DFT results

compound; symmetry; system; functional; electron work function [eV]
tetragonal Hf₅RhSb₂(101) slab; #140; 4.9 Å thick; HSE06 hybrid DFT; 4.08
tetragonal HfPd₂Cu(100) slab; #139; 3.9 Å thick; r2SCAN meta-GGA; 4.32
RuIrCu; -; (101) thin film, t ≈ 10 Å, outermost Cu atoms replaced with Ni; HSE06 hybrid DFT; 4.75
monoclinic Pd₈SbTe₂(100) slab; #12; 14.2 Å thick; optPBE-vdW; 4.69
AgMnSe2; P-3m1; (10-10) surface, 6.5 Å film; r2SCAN meta-GGA; 5.57
MgPt2Si2; C2/m; (010) surface, 10.3 Å film; HSE06 hybrid DFT; 4.28
tetragonal BaZn₃Ga(100) slab; #107; 4.5 Å thick; HSE06 hybrid DFT; 2.81
orthorhombic TiV₂WN₂(010) slab; #44; 6.3 Å thick; DFT (PBEsol); 3.93